Computed values

AgGa5Sn (space group P4/mmm) by r2SCAN meta-GGA -> electric field gradient V$_{zz}$ at Ag -0.55 ×10²¹ V/m², EFG asymmetry parameter η at the Ag site 0.00, electric field gradient V$_{zz}$ at Sn -0.87 ×10²¹ V/m², EFG asymmetry parameter η at the Sn site 0.00
Sc$_{3}$Rh$_{4}$As$_{4}$ (space group Immm) by r2SCAN meta-GGA -> real part of the relative permittivity at 633 nm 8.1, imaginary part of the dielectric function at 633 nm 22
C$_{8}$H$_{2}$I$_{3}$NO$_{4}$Pb (space group P3$_{1}$) by r2SCAN+rVV10 -> C$_{11}$ 60.0 GPa, C$_{12}$ 20.7 GPa, C$_{13}$ 14.8 GPa, C$_{33}$ 26.4 GPa, C$_{44}$ 6.9 GPa, C$_{14}$ 0.0 GPa
SrRh$_{6}$Sb$_{3}$As (space group P-6m2) by r2SCAN meta-GGA -> mean Bader basin volume V$_{Bader}$ of Sr 16.9 Å3, mean Bader basin volume V$_{Bader}$ of Rh 17.5 Å3, mean Bader basin volume V$_{Bader}$ of Sb 19.7 Å3, mean Bader basin volume V$_{Bader}$ of As 13.9 Å3
Fe$_{2}$P$_{2}$O$_{7}$ (space group P-1) by r2SCAN+U -> C$_{24}$ 9.4 GPa, C$_{25}$ 4.6 GPa, C$_{26}$ 29.5 GPa, C$_{34}$ 6.1 GPa, C$_{35}$ 39.6 GPa, C$_{36}$ 11.0 GPa
ZrNiGa (space group P-62m) by r2SCAN meta-GGA -> CIE L* 80, a* 0.00, b* value 2, CIELAB chroma 2
Li4BeBr6 (space group Cc) by r2SCAN+rVV10 -> mean atomic volume 24 Å³ per atom
C18H16IS8 (space group P-1) by r2SCAN+rVV10 -> CIE L* 47, a* -1, b* value -3, CIELAB chroma 3